At the HSE06@PBE level, CKNSe in Pbcm, no. 57 shows a calculated band gap of 4.61 eV.
At the LDA (VWN) level, CuNi2 in P-3m1, no. 164 ((0001)-plane biaxial strain: -0.75%) shows a density of states within about 0.2 eV of the Fermi level of 1.356 states/eV per atom, a mean Fermi velocity of 2.468 10⁵ m/s, a spin polarisation near the Fermi level of -64.63 % and a largest spin moment on one atom of 0.444 μB.
At the WC level, CuMn2Se4 in Fd-3m (spins tetrahedral) shows a largest spin moment on one atom of 2.656 μB and an energy relative to the parallel start of 20.91 meV per Mn atom.
At the PBEsol level, AsGa2In3Sb4 in R3m, no. 160 ((0001)-plane biaxial strain: +0.5%) shows a volume of 31.1 Å³/atom.
At the HSE06 level, HgMg3S8Zn4 in P3m1, no. 156 shows a calculated band gap of 2.22 eV.
According to PBEsol, OSc4 in Cmce, no. 64 (strained +3.6% in shear between [001] and [010]) has a calculated band gap of 0.00 eV.
According to PET-OMat-S (machine-learned potential), AgAuIn4Ni2 in P2/m, no. 10 has a volume of 20.6 Å³/atom.
According to r²SCAN+D3(BJ), S2Sc6Se2Te5 in C2/m, no. 12 has a hole mass (harmonic mean over directions) of 0.322 m_e.
At the SevenNet-l3i5 (machine-learned potential) level, AuCuMg3Y2 in C2, no. 5 (chemically ordered, C2) shows a transverse speed of sound in a polycrystal of 1.740 km/s and an elastic Debye temperature of 203.0 K.
At the r²SCAN+D3(BJ) level, Ge2H6O2S in Cmcm, no. 63 (uniaxial strain ε = -0.75% along [010]) shows a mean electron mass of 0.78 m_e.
According to MACE-MPA-0+D3(BJ) (machine-learned potential), Zn2Hg2STe3 in P3m1 has a bulk modulus of 47 GPa.
According to r²SCAN+rVV10, BMn in I41/amd, no. 141 has a net moment of 1.08 μB/atom. Experimentally, BMn (Pnma) has a saturation moment per atom of 0.96 μB (extrapolated to 0 K).
According to LDA, Ge2I6Sr in C2/m, no. 12 has a volume of 36.3 Å³/atom.
At the r²SCAN+rVV10 level, C12H16CdN2S8 in C2/m, no. 12 ((010)-plane biaxial strain: -1.6%) shows an energy relative to the unstrained cell of 0.707 meV/atom and a mean in-plane stress, positive in tension of -0.493 GPa.
At the PBEsol level, C4MoSiTi2 in C2/m, no. 12 shows a volume of 9.6 Å³/atom.
According to r²SCAN, As3PRh4Ta4 in Pm, no. 6 has a mean distance from the Ta site to its first shell of neighbours of 2.896 Å.
According to PET-MAD-S 1.6 (machine-learned potential), MoSiGe in P3212 (-1.5% biaxial strain in the (11-20) plane) has a volume of 13.8 Å³/atom.
According to r²SCAN, Co2Hf3Pd2Si5 in Pmm2, no. 25 has a density of states within about 0.4 eV of the Fermi level of 0.409 states/eV per atom.
According to PBEsol, Ga4TiO8 in C2/m (at 6 GPa) has a hole mass (harmonic mean over directions) of 3.066 m_e.
According to PET-OMat-S (machine-learned potential), Fe2Mn3Pt in P3m1, no. 156 (remark: not the ground state) has a bulk modulus of 137 GPa.
According to N12, Hf2Zr2Al3 in P6/mmm has a density of states within about 0.2 eV of the Fermi level of 0.504 states/eV per atom.
At the PBEsol level, Ge2Sn3 in Cm, no. 8 (strained +1.2% in shear between [100] and [010]) shows a density of states within about 0.2 eV of the Fermi level of 0.436 states/eV per atom, an energy relative to the unstrained cell of 0.254 meV/atom and a shear stress of 0.279 GPa.
According to r²SCAN+SOC, LiRhSi2 in P4/nmm, no. 129 has a volume of 14.5 Å³/atom.
At the MS-PBEl level, CoNi2Pd2 in I4mm, no. 107 shows a density of states within about 0.2 eV of the Fermi level of 1.090 states/eV per atom, a spin polarisation near the Fermi level of -68.66 % and a largest spin moment on one atom of 2.015 μB.